DFT results

When Sr2ZnTe2F2 [P-4m2] (+3.6% biaxial strain in the (100) plane) is calculated with GGA-PBEsol (remark: doubtful), the mean electronic dielectric constant ε∞ is 5.810 and the directionally averaged long-wavelength refractive index is 2.410. When BeMg3Te2S2 [Cm] is calculated with r²SCAN, the mean electronic dielectric constant ε∞ is 4.880 and the directionally averaged long-wavelength refractive index is 2.209.